C_i near the SiO₂/4H-SiC interface on the polar c-plane faces (6.8 Å into the 4H-SiC from interface 1, the Si face, (0001), of 4H-SiC against SiO2, bonded to 1 C + 2 Si at charge +2, bonded to 1 C + 3 Si at charge -2) was studied in TASK (remark: one site in one model; a lower state of another sort isn't counted; the same calculation in HSE06 missed its lab check), where its +2/+1 trap level above the valence band edge of 4H-SiC equals 0.86 eV. Within HSE06 on r2SCAN+rVV10 geometries, the 180° ferroelectric domain wall on (110) in tetragonal BaTiO₃ (with a and b clamped to SrTiO3) (remark: not checked against measurements) is found to have a γ_DW of 23.3 mJ/m².